Simulation summary

ωB97M-V/C-PCM//B3LYP-D4 gives the reaction of liquid water with Si(GeH3)2(SiH3)-H (a cluster model of SiGe) that breaks the Si-H bond (3 additional explicit water molecules, pure water, associative mechanism) (remark: this method missed its lab check; the change with temperature is unreliable) a per-bond log10 TST rate (rate in s⁻¹) in water alone at T = 80 °C of -10.9 and a per-bond log10 TST rate (rate in s⁻¹) in water alone at T = 160 °C of -8.1. PBE0-D3(BJ)/SMD//B3LYP-D4 gives the oxidation of the Ge-Si bond in the SiGe cluster model GeH3-SiH3 by aqueous peracetic acid (oxidation in a single elementary step, 1 molar etchant, 3 more waters included explicitly) (remark: this method missed its lab check; the change with temperature is unreliable; ωB97M-V's barriers for Ge and SiGe are far above those from measured etch rates) a common logarithm of the transition-state theory (TST) rate per bond per second in 1 molar etchant at 80 °C of -3.3.